Within HISS, an O vacancy plus N close to the interface between amorphous Al2O3 and a MoS2 monolayer (depth in a-Al2O3 = 1.5 Å, relative to interface 1) (remark: one site in one model; one charge is only metastable; the same calculation in HSE06 missed its lab check) is found to have a Fermi level at the 0/-1 charge-state crossover, relative to the monolayer MoS2 VBM of 2.23 eV.
a silicon monovacancy near the interface of Si4O5N2 with the (001) face of silicon (1.0 Å into the Si from interface 1, at a site bonded to 1 O + 3 Si, Fermi level at the VBM of Si, against Si) was studied in HSE06 hybrid DFT (remark: one site in one model; a nearby site is lower; a lower state of another sort isn't counted; not converged with the cell's size; not checked against measurements), where its formation energy for a defect charge of -2 equals 5.89 eV.
An ordered alloy with Bi on 1 of 16 W sites in W [Im-3m] (neutral W15Bi cell of symmetry Pm-3m, in tension along [100], other stresses relaxed) was studied in RPBE, where its true tensile stress σ at ε = 1% equals 2.74 GPa, its true tensile stress σ at ε = 2.5% equals 6.48 GPa, its true tensile stress σ at ε = 5% equals 11.7 GPa, its true tensile stress σ at ε = 7.5% equals 15.6 GPa, its true tensile stress σ at ε = 10% equals 17.9 GPa and its true tensile stress σ at ε = 12.5% equals 18.9 GPa.
Within HSE06 hybrid DFT, Ru at an interstitial site in sapphire (aluminium oxide) (charge +3, spin 1/2, about C1 symmetry, nucleus: O with 4 Al at 1.88 to 2.17 Å and 1 Ru at 2.05 Å, 2.05 Å from the atom with the most spin) is found to have an isotropic hyperfine parameter a for ¹⁷O of -0.54 MHz, a ¹⁷O dipolar hyperfine coupling T (A∥ = a_iso + 2T) of -4.76 MHz, a quadrupolar coupling constant χ of oxygen-17 of -3.06 MHz, an asymmetry parameter η of 0.36, a net unpaired spin inside the atomic Voronoi polyhedron of 0.030 electrons and a net p-electron spin within the atom's projector augmented-wave sphere of 0.015 electrons.
the aqueous Si-N bond scission in Si(OSiH3)(NH2)2-NHSiH3, a silicon oxynitride cluster, by 2 HF (explicit solvation by 3 extra waters, 1 molar etchant in preassociated form, associative channel) was studied in PBE0-D3(BJ)/SMD//B3LYP-D4 (remark: this method missed its lab check; the change with temperature is unreliable; probably overstates the barrier, as another protonated group would leave first; another path, with a much lower barrier, may be taken instead; ωB97M-V's Si-N barriers are far below those from measured etch rates), where its log10 of the per-bond transition state theory rate in s⁻¹ at 80 °C with 1 M preformed etchant complex equals 9.1.
Within r2SCAN meta-GGA, the bound Br–vacancy pair, with the vacancy on the Zr site, in zirconium(III) nitride [Fm-3m] (Br neighboring 6 N and 4 Zr, vacancy creation included, reference states: Br2(g) for added Br, elemental zirconium for removed Zr) (remark: not checked against measurements) is found to have a heat of solution without zero-point correction of 6.82 eV and an E_sol (with ZPE) of 6.85 eV.
A vacancy of O next to a vacancy of O in InGaZnO4 [P2/m] (Ga and Zn ordered in rows, charge +1, spin 1/2, on the O site with 3 In and 1 Zn at a mean 2.12 Å and the O site with 3 In and 1 Zn at a mean 2.12 Å, about C2h symmetry, nucleus: Ga with 5 O at 1.88 to 2.15 Å, 3.62 Å from the atom with the most spin, mean of 4 alike) was studied in DD-PBE0 on HSE06 geometries (remark: this charge is never the stable one), where its C_Q(⁶⁹Ga) equals 8.46 MHz and its net unpaired spin inside the atomic Voronoi polyhedron equals 0.001 electrons.
Within a mean-field microkinetic model on RPBE//rev-vdW-DF2 (worse than guessing on published processes), thermal ALD of CuAl2 on Al/Cu-terminated θ-CuAl2(101) from Cu(hfac)2, then Al(N(CH3)2)3, then H2 (doses: 10 Pa for 2 s then 100 Pa for 10 s then 100 Pa for 10 s, with 5 s purges, hfac: hexafluoroacetylacetonate) (remark: this model missed its lab check; the precursor already loosens a ligand as it lands; the model has no sink for the precursor's carbon, so any that stays limits growth; saturation is unsure, as dense layers rebuild the surface; no growth of CuAl2, with solid Al2O3 favoured; that may be false, as this functional puts deposition too far uphill; the co-reactant alone keeps depositing its own metal) is found to have a net Al loading per cycle at T = 400 °C of 0.00 atoms/nm² and a net Cu loading per cycle at T = 400 °C of 0.00 atoms/nm².